First-principles data

a-InGaO (In:Ga = 1:2), Ga atom (bonded to 4 O; 3.92 Å from the defect) at an O vacancy (charge 0; the missing O was bonded to 2 In and 2 Ga; nearest metals In at 1.8 Å, Ga at 2.1 Å, Ga at 2.1 Å, In at 2.6 Å and Ga at 3.3 Å) | LAK on r²SCAN geometries (remark: such values missed their lab check; a learned potential made the glass; the sign means little, as η is near 1) | nuclear quadrupole coupling constant C_Q of ⁷¹Ga: 14.4 MHz
amorphous Ga2O3, Ga atom (bonded to 4 O at 1.80 to 1.85 Å) (the higher in coupling of 2 such), defect-free, quenched sample 6 | r²SCAN with semicore states (remark: such values missed their lab check; a learned potential made the glass) | nuclear quadrupole coupling constant C_Q of ⁷¹Ga: 14.1 MHz
a-InGaO (In:Ga = 1:5), Ga atom (bonded to 6 O; 3.67 Å from the defect) at interstitial H (charge -1; as H on metal; nearest metals Ga at 1.5 Å, Ga at 2.7 Å, Ga at 2.8 Å, Ga at 2.9 Å and Ga at 3.1 Å) | r2SCAN meta-GGA (remark: such values missed their lab check; a learned potential made the glass; usually not the lowest form at this charge; the sign means little, as η is near 1) | nuclear quadrupole coupling constant C_Q of ⁷¹Ga: 15.7 MHz | quadrupolar asymmetry: 0.99
In-Ga-Zn oxide (amorphous, 1:4:1 metal atomic ratio), Ga atom (with a share of the trapped electrons; neighbours O at 1.86, 1.92 and 1.99 Å; nearest metal Ga at 2.47 Å; 1.73 Å from the defect) at an O vacancy (charge 0; the missing O was bonded to 3 Ga; nearest metals Ga at 1.5 Å, Ga at 1.7 Å, Ga at 2.5 Å, Ga at 3.3 Å and Ga at 3.5 Å) | r2SCAN meta-GGA (remark: such values missed their lab check; a learned potential made the glass; the sign means little, as η is near 1) | nuclear quadrupole coupling constant C_Q of ⁷¹Ga: -26.4 MHz | quadrupolar asymmetry: 0.91
a-GaZnO (Ga:Zn = 5:1), Ga atom (bonded to 5 O; 3.62 Å from the defect) at an O vacancy holding one H (charge +1; as H on metal; the missing O was bonded to 3 Ga; nearest metals Ga at 1.6 Å, Ga at 1.9 Å, Ga at 3.0 Å, Ga at 3.2 Å and Ga at 3.6 Å) | r2SCAN meta-GGA (remark: such values missed their lab check; a learned potential made the glass; includes a lasting rearrangement of the glass) | nuclear quadrupole coupling constant C_Q of ⁷¹Ga: -13.5 MHz | quadrupolar asymmetry: 0.71
a-GaZnO (Ga:Zn = 1:1), Ga atom (bonded to 4 O; 2.98 Å from the defect) at an O vacancy (charge +2; the missing O was bonded to 2 Ga and 1 Zn; nearest metals Ga at 3.0 Å, Zn at 3.0 Å, Ga at 3.0 Å, Ga at 3.0 Å and Ga at 3.7 Å) | r2SCAN meta-GGA (remark: such values missed their lab check; a learned potential made the glass; includes a lasting rearrangement of the glass) | nuclear quadrupole coupling constant C_Q of ⁷¹Ga: 15.9 MHz | quadrupolar asymmetry: 0.38